{"formula": "CsRbAgP", "sg": "Ama2", "xc": "DFT (PBEsol)", "calculated band gap [eV]": 1.05}